Calculated properties

## Si0.1875Ge0.8125/Si0.53125Ge0.46875 on Si0.25Ge0.75(001)
HSE06 + SOC results
CBO (second layer relative to the first layer): -0.362 eV
VBO (first layer relative to the second layer): 0.237 eV
calculated energy gap of the first layer: 0.932 eV
calculated energy gap of the second layer: 0.807 eV